crystal & symmetry & functional & calculated energy band gap [eV] & observed \\
\hline
CaAl₂O₄ (monocalcium aluminate) & P2₁/m, no. 11 & PBE0 & 7.66 & - \\
CeCuAsN & P4/nmm, no. 129 & r2SCAN & 0.00 & - \\
ordered Sr₀.₅Ca₀.₅Ga₂O₄ & Imm2, no. 44 & HSE06 & 4.75 & - \\
monoclinic Y2O3 & C2/m & DD-r²SCANH with spin-orbit coupling & 6.70 & Y2O3 (Ia-3): band gap = 5.6 eV (approximate) \\